Simulation summary

Formula; Method; Remark; Energy change on dissociation at 0 K [eV]
gas-phase dissociation Ta(NtBu)(NH2)⁻ → Ta(NH2) + NtBu⁻; ωB97M-V//ωB97X-D3(BJ); not checked against measurements; 6.27
gas-phase elimination of atomic chlorine from GeClI2⁺ yielding GeI2⁺; ωB97M-V//ωB97X-D3(BJ); not checked against measurements; 3.30